crystal & symmetry & case & method & remark & result \\
\hline
orthorhombic SnCo$_{5}$Sc$_{12}$ & Immm, No. 71 & - & r2SCAN+SOC & - & magnetocrystalline anisotropy K 0.0079 MJ/m³; magnetocrystalline anisotropy energy 0.0058 meV per magnetic atom \\
tetragonal FeMnCr$_{6}$ & P4/mmm, No. 123 & - & r2SCAN+SOC & - & magnetocrystalline anisotropy K -0.092 MJ/m³; magnetocrystalline anisotropy energy -0.0073 meV per magnetic atom \\
orthorhombic IrRhRuNb & Pmmm, No. 47 & - & r2SCAN & - & magnitude of the Ir quadrupole coupling constant 73.7 MHz; maximum iridium nuclear quadrupole resonance (NQR) frequency 37.1 MHz \\
CeYCu2O2Se2 & P4mm & - & r2SCAN & - & O-site V$_{zz}$ -1.23 ×10²¹ V/m²; η of the EFG at O 0.21; magnitude of the O quadrupole coupling constant 0.763 MHz; maximum oxygen nuclear quadrupole resonance (NQR) frequency 0.227 MHz \\
amorphous Zr63B22Ti15 & - & - & r2SCAN & a learned potential made the glass; the density missed its lab check & mean coordination by solid-angle shells 11.697; mean bond length by solid-angle shells 2.955 Å \\
cubic Cr$_{2}$Al$_{3}$Y$_{3}$O$_{12}$ & Ia$\bar{3}$d, No. 230 & calculated at 600 K & r2SCAN+U & - & ω at 50% κ$_{ph}$ accumulation (100 nm grains) 73 cm-1; ω at 90% κ$_{ph}$ accumulation (100 nm grains) 270 cm-1 \\
monoclinic IrPtLi$_{4}$O$_{6}$ & C2, No. 5 & - & r2SCAN shifted to the HSE06 gap & - & coefficient of direct absorption for 589 nm light 8.9 per μm \\
orthorhombic RhF$_{4}$ (rhodium(IV) fluoride) & Fdd2, No. 43 & - & r2SCAN & - & square root of the per-axis mean-square displacement (MSD) of Rh at 298 K 0.089 angstrom; square root of the per-axis mean-square displacement (MSD) of F at 298 K 0.122 angstrom \\